{"formula": "monoclinic scandium indium aluminum nitride Sc3InAl3N7", "sg": "Cm", "case": "neutral Al vacancy (site 3 of 3), 42-atom supercell, elemental reference states", "xc": "PBEsol", "remark": "doubtful", "defect formation energy [eV]": 7.66}
{"formula": "triclinic Pd-Fe-Ni compound PdFe4Ni2", "sg": "P-1", "xc": "HSE06", "net moment [μB per atom]": 2.03}
{"formula": "tetragonal Zr-Fe-Ir compound Zr3Fe2Ir", "sg": "P4/mmm", "case": "(110) face, thickness t = 4.5 Å", "xc": "r2SCAN", "mean distance to the nearest neighbour [Å]": 2.570, "distance between the film's outermost nuclei [Å]": 2.546, "shortest distance between two atoms [Å]": 2.542}
{"formula": "rhombohedral TaSi6C7", "sg": "R3m", "case": "Ge replacing C (site 7 of 7), with 14.3% germanium", "xc": "PBEsol", "density of states within about 0.4 eV of the Fermi level [states/eV per atom]": 0.236}
{"formula": "Pt6Cu5Al", "sg": "Cmmm", "xc": "MACE-MPA-0 (machine-learned potential)", "volume [Å³ per atom]": 13.9}
{"formula": "rhombohedral copper indium ditelluride", "sg": "R3m", "case": "neutral Cu on the In site, supercell size: 28 atoms", "xc": "rev-vdW-DF2", "density of states within about 0.4 eV of the Fermi level [states/eV per atom]": 0.270}
{"formula": "Zr3NbBi", "sg": "C2/m", "case": "(001) surface, 11.0 Å film", "xc": "HSEsol", "theoretical band gap [eV]": 0.00}
{"formula": "monoclinic titanium platinum selenide TiPtSe4", "sg": "C2/m", "xc": "HSE06+D3", "mean spacing of the layers [Å]": 6.029}
{"formula": "tetragonal zirconium nickel bismuth antimonide Zr3Ni4Bi2Sb2", "sg": "I-42m", "xc": "PBEsol", "hole mass (harmonic mean over directions) [m_e]": 0.555}
{"formula": "orthorhombic MnSnSb2O8", "sg": "Cmmm", "xc": "r2SCAN", "remark": "not the ground state", "volume [Å³ per atom]": 11.9}
{"formula": "trigonal Zr-Ti-Sn compound ZrTiSn", "sg": "P31m", "case": "neutral Ti on the Zr site, supercell size: 27 atoms", "xc": "PBEsol", "density of states within about 0.4 eV of the Fermi level [states/eV per atom]": 0.798}
{"formula": "orthorhombic scandium bismuth sulfide Sc4BiS3", "sg": "Pmmm", "xc": "HSE06", "density of states within about 0.4 eV of the Fermi level [states/eV per atom]": 0.387}
{"formula": "NbRuAu", "sg": "Cmcm", "xc": "r²SCAN+SOC", "density of states within about 0.2 eV of the Fermi level [states/eV per atom]": 0.445}
{"formula": "Nb-Ru-Al compound Nb2RuAl3", "case": "(10-10) thin film, approximately 13 Å thick, indexed in the ordered unit cell, with Ti on the outermost Al sites", "xc": "HISS+SOC", "work function [eV]": 3.95}
{"formula": "tetragonal chromium nickel gallium sulfide Cr4NiGaS8", "sg": "I-4m2", "case": "Bi replacing S (next to 3 Cr and 1 Ni), on 1 of 16 sublattice sites", "xc": "LDA", "remark": "doubtful: it includes the strain energy of another functional's geometry", "substitution energy [eV]": 2.93}
{"formula": "MnP-type RhSb", "case": "(001) face, thickness t = 12.6 Å", "xc": "r2SCAN", "density of states within about 0.2 eV of the Fermi level [states/eV per atom]": 0.393}